Simulation summary

Q: What does PBE give for NiZr (space group R-3m) (at 7.5 GPa)?
A: The mean density of states in a window of roughly ±0.2 eV centred on E_F is 0.765 states/eV per atom and the average electron speed at the Fermi level is 4.376 10⁵ m/s.

Task: estimate the SCAN result for LiTi3Se6 (space group P-3m1).
Answer: mean density of states in a window of roughly ±0.2 eV centred on E_F 0.391 states/eV per atom

Task: estimate the r²SCAN result for Pb2SbNbO6 (space group Pmm2).
Answer: mean density of states in a window of roughly ±0.2 eV centred on E_F 0.214 states/eV per atom

Task: estimate the PW91 result for Ni2PdPtSi4 (space group Pm).
Answer: mean density of states in a window of roughly ±0.2 eV centred on E_F 0.257 states/eV per atom

Q: What does PBE give for rock-salt titanium nitride (space group Fm-3m) ((110) plane strained biaxially by +0.75%)?
A: The mean density of states in a window of roughly ±0.2 eV centred on E_F is 0.433 states/eV per atom, the average electron speed at the Fermi level is 6.886 10⁵ m/s, the energy difference ΔE with respect to the unstrained lattice is 1.874 meV/atom and the ⟨σ_∥⟩ (tension positive) is 4.245 GPa.

Task: estimate the PBE result for CrCoGe2 (space group P21) (-1% strain applied along the [001] axis).
Answer: mean density of states in a window of roughly ±0.2 eV centred on E_F 0.723 states/eV per atom, spin polarization near the Fermi level -15.99 %, largest single-site spin moment (m_max) 0.858 μ_B, energy difference ΔE with respect to the unstrained lattice 0.772 meV/atom and σ (uniaxial, tension positive) -1.775 GPa

Q: What does LDA give for a sheet of Ge2P2Te (+1.2% biaxial strain in its plane) (remark: doubtful)?
A: The mean density of states in a window of roughly ±0.2 eV centred on E_F is 0.373 states/eV per atom.

Task: estimate the r²SCAN result for SbMnO3 (space group P63/mmc).
Answer: mean density of states in a window of roughly ±0.2 eV centred on E_F 0.095 states/eV per atom, spin polarization near the Fermi level 96.90 % and largest single-site spin moment (m_max) 3.752 μ_B

Q: What does WC give for rock-salt hafnium nitride?
A: The mean density of states in a window of roughly ±0.2 eV centred on E_F is 0.306 states/eV per atom and the average electron speed at the Fermi level is 10.83 10⁵ m/s.

Q: What does LDA give for SnSSe (space group P63mc) (with the lattice vectors of MoSSe) (remark: doubtful)?
A: The mean density of states in a window of roughly ±0.2 eV centred on E_F is 0.548 states/eV per atom.

Task: estimate the PBEsol result for B1-molybdenum mononitride (space group Fm-3m).
Answer: mean density of states in a window of roughly ±0.2 eV centred on E_F 0.805 states/eV per atom, average electron speed at the Fermi level 6.338 10⁵ m/s and ΔE relative to P63mc 400.5 meV/atom

Q: What does PBEsol give for kappa-AlCo3C (space group Pm-3m) (remark: doubtful)?
A: The mean density of states in a window of roughly ±0.2 eV centred on E_F is 0.507 states/eV per atom.

Q: What does r²SCAN give for cubic Laves phase Al2Lu (space group Fd-3m)?
A: The mean density of states in a window of roughly ±0.2 eV centred on E_F is 0.561 states/eV per atom.

Task: estimate the r²SCAN result for NbMoN2 (space group P3m1).
Answer: mean density of states in a window of roughly ±0.2 eV centred on E_F 0.562 states/eV per atom and average electron speed at the Fermi level 3.316 10⁵ m/s

Task: estimate the r²SCAN result for Cu2ThGe2 (space group I4/mmm).
Answer: mean density of states in a window of roughly ±0.2 eV centred on E_F 0.314 states/eV per atom

Q: What does PBE give for Mg2LiGe (space group Fm-3m)?
A: The mean density of states in a window of roughly ±0.2 eV centred on E_F is 0.488 states/eV per atom, the average electron speed at the Fermi level is 7.788 10⁵ m/s, the free-carrier plasma energy averaged over all directions is 6.605 eV and the orientation-averaged ρλ product is 9.104 10⁻¹⁶ Ω m².

Task: estimate the WC result for bcc nickel (at 5 GPa).
Answer: mean density of states in a window of roughly ±0.2 eV centred on E_F 1.754 states/eV per atom and average electron speed at the Fermi level 3.033 10⁵ m/s

Q: What does PBEsol give for SnIn (space group Pm-3m)?
A: The mean density of states in a window of roughly ±0.2 eV centred on E_F is 0.511 states/eV per atom, the average electron speed at the Fermi level is 13.35 10⁵ m/s and the ΔE relative to C2/m is 17.64 meV/atom.

Q: What does PBE give for Zn3Rb2GeAs4 (space group C222) (remark: doubtful)?
A: The mean density of states in a window of roughly ±0.2 eV centred on E_F is 0.125 states/eV per atom.

Task: estimate the PBEsol result for Sn2CuAgNi4 (space group P4/mmm).
Answer: mean density of states in a window of roughly ±0.2 eV centred on E_F 0.565 states/eV per atom, Hill shear modulus 38.61 GPa, aggregate Young's modulus Y (VRH) 107.4 GPa, elastic stiffness coefficient c11 253.5 GPa, elastic stiffness coefficient c12 80.63 GPa and elastic stiffness coefficient c13 159.9 GPa

Q: What does PBEsol give for PdCoHfSi2 (space group Cmme)?
A: The mean density of states in a window of roughly ±0.2 eV centred on E_F is 0.580 states/eV per atom.

Task: estimate the PBE+rVV10L result for PdCoSi2 (space group P21).
Answer: mean density of states in a window of roughly ±0.2 eV centred on E_F 0.420 states/eV per atom

Q: What does PBEsol give for PdCoFe2 (space group P4/mmm) (with the lattice vectors of Fe2CoNi)?
A: The mean density of states in a window of roughly ±0.2 eV centred on E_F is 1.042 states/eV per atom, the average electron speed at the Fermi level is 2.792 10⁵ m/s, the spin polarization near the Fermi level is -71.79 % and the largest single-site spin moment (m_max) is 2.666 μ_B.

Q: What does LDA (VWN) give for Al2NiRu (space group P4/mmm) ((110) plane strained biaxially by -1%)?
A: The mean density of states in a window of roughly ±0.2 eV centred on E_F is 0.343 states/eV per atom and the average electron speed at the Fermi level is 5.428 10⁵ m/s.